Computed values

At the r2SCAN+rVV10 level, trigonal C9H16O (space group P31, no. 144) shows a DOS effective mass md* of the conduction band of 6.9 m_e, an effective density of states for electrons at room temperature of 4.6e+20 cm^-3, an energy difference between the first and second conduction bands of 0.21 eV, a hole effective mass of 19 m_e, a hole DOS mass mdh of 12 m_e and an effective density of states at the valence band edge at room temperature of 1.1e+21 cm^-3.

According to r2SCAN+U, monoclinic Cl6CsIn2Pu (space group C2, no. 5) has a magnitude of CQ(In) of 137 MHz and a highest pure quadrupole resonance frequency of indium of 22.7 MHz.

According to DFT (r2SCAN), Sc3RhPdPtGa3 (space group P-6) has a Sc-3d N(EF) per eV per Sc atom of 0.79, a Rh-4d N(EF) per eV per Rh atom of 0.68, a Pd-4d N(EF) per eV per Pd atom of 0.13, a Pt-5d N(EF) per eV per Pt atom of 0.19, a Ga-4s N(EF) per eV per Ga atom of 0.026 and a Ga-4p N(EF) per eV per Ga atom of 0.70.

At the r2SCAN+rVV10 level, monoclinic BCs2H4 (space group P21/m, no. 11) shows an absorptive part of the interband relative permittivity at 0.5 eV of 0.04, an absorptive part of the interband relative permittivity at 0.75 eV of 0.34, an absorptive part of the interband relative permittivity at 1 eV of 0.74, an absorptive part of the interband relative permittivity at 1.25 eV of 2.6, an absorptive part of the interband relative permittivity at 1.5 eV of 2.5 and an absorptive part of the interband relative permittivity at 2 eV of 0.63.

According to r2SCAN+rVV10, monoclinic Au2Ca3Sb2 (space group C2/m, no. 12) has a (ρλ)_max (worst transport axis) of 80.1 ×10⁻¹⁶ Ω m².

At the DFT (r2SCAN) level, MgNb2Rh3Bi3 (space group Cc) shows a linear pressure coefficient of Eg of 4.7 meV/GPa, a calculated bandgap volume deformation potential αV of -0.62 eV, a calculated volume deformation potential of the minimum direct band gap of -0.70 eV and a bulk modulus of 131 GPa.

At the r2SCAN + spin-orbit coupling level, triclinic C20H18N4 (space group P-1, no. 2) shows a r2SCAN band gap with spin-orbit coupling of 2.02 eV.

At the DFT (r2SCAN) level, cubic MnRu2W (space group Fm-3m, no. 225) shows an abs(m_spin) on Mn (SOC) of 3.87 μ_B, an abs(m_spin) on Ru (SOC) of 0.41 μ_B and a total spin mag. moment incl. SO coupling of 4.76 μB per formula unit.

According to r2SCAN+rVV10, HgSe (space group P63/m) has a ΔEf of -0.13 eV atom⁻¹. As measured, HgSe (cubic, F-43m) has a formation enthalpy of -59 kJ/mol.

At the r2SCAN+rVV10 level, rhombohedral Br3HgU (space group R-3, no. 148) shows an opposite-spin valence band edge below the VBM of 1.83 eV and a width of the fully spin-polarized energy window above the CBM of 0.60 eV.

At the r2SCAN+rVV10 shifted to the HSE06 gap level, monoclinic BrF2KSn (space group P21/m, no. 11) shows a refractive index at 589 nm in a direction 32° from the a axis of 1.74, a refractive index nb at 589 nm of 1.87 and a refractive index (589 nm, 23° from c) of 1.90.

According to DFT (r2SCAN), La3Co4Sn4 (space group C2/m) has a ΔEf of -0.36 eV atom⁻¹.

At the r2SCAN+rVV10 level, monoclinic Cr2MnTe6Tl2 (space group C2/m, no. 12) shows a ΔEf of -0.40 eV atom⁻¹.

According to r2SCAN+U, orthorhombic Na2O9S2V (space group P212121, no. 19) has a calculated band gap of 2.49 eV.

At the DFT (r2SCAN) level, monoclinic CaMg6Y3 (space group P21/m, no. 11) shows a ⟨V_Bader⟩(Ca) of 17.2 Å3, a ⟨V_Bader⟩(Y) of 24.3 Å3 and a ⟨V_Bader⟩(Mg) of 30.4 Å3.

According to r2SCAN shifted to the HSE06 gap, triclinic AgNp4O12 (space group P-1, no. 2) has a calculated absorption onset relative to the band gap of 0.16 eV, a direct optical absorption onset E_onset at 10 μm⁻¹ of 3.16 eV, a direct-transition absorption coefficient α(589 nm) of 0.00 per μm and a photovoltaic efficiency limit of a 0.5 μm film from direct optical transitions of 8.2 %.

According to DFT (r2SCAN), MgAm2(BO3)2 (space group C2/m) has an abs(m_spin) on Am (SOC) of 6.15 μ_B and a total spin mag. moment incl. SO coupling of 13.73 μB per formula unit.

According to DFT (r2SCAN), rhombohedral BiPd6Se (space group R-3m, no. 166) has a bulk modulus B of 139 GPa.

At the r2SCAN+rVV10 level, monoclinic AsBa2CuO (space group P21/m, no. 11) shows a bulk modulus B of 57 GPa.

According to r2SCAN+rVV10, monoclinic SiSe2 (silicon(IV) selenide) (space group P21/c, no. 14) has a Si–Se nearest-neighbor distance of 2.27 Å.

At the DFT (r2SCAN) level, Ca3Ir4Sn4 (space group I-43m) shows a calculated band gap with SOC of 0.00 eV.

At the DFT (r2SCAN) level, monoclinic BaO6S2Sr (space group C2/c, no. 15) shows a bulk modulus B of 48 GPa.

According to DFT (r2SCAN), hexagonal GeNi3V2 (space group P63/mmc, no. 194) has an elastic constant C11 of 340 GPa, an elastic constant C12 of 108 GPa, an elastic constant C13 of 132 GPa, an elastic constant C33 of 379 GPa and an elastic constant C44 of 87.1 GPa.

At the DFT (r2SCAN) level, hexagonal Ba2Mg12Pt7 (space group P-6, no. 174) shows a bulk modulus B of 71 GPa.